Computed values

compound, case, theory, remark, result
hydroxylated anatase TiO₂(001) slab with 4.7 terminally bound OH per nm² of surface, "C atom (in C6H6N; bonded to N and 2 C) of the adsorbed product of the step OH* + aniline → NHPh* + H2O, coverage 0.78 × 10¹⁴ cm⁻²", r2SCAN on r2SCAN+rVV10 geometries, the real surface's full reconstruction is left out; the product may have lower forms, ground-state partial charge on C from Bader analysis 0.44 e; Bader charge of C with the core hole (hole charge included) -0.82 e; change in adsorbate Bader electron population from the ground state to the core-hole state (overestimates electron transfer) 0.23
Zn solute at the Σ13 (431)/[-111] symmetrical tilt grain boundary of bcc Mo, "replacing the least crowded molybdenum atom, one solute atom for every 1.01 nm²", r²SCAN, this method missed its lab check, "dopant or impurity segregation energy, bulk Mo substitutional site as zero (negative if trapped) -0.11 eV"